Simulation summary

Li₂H₂SeO₅ (space group P2₁)
functional: r2SCAN+D4
theoretical band gap: 5.0 eV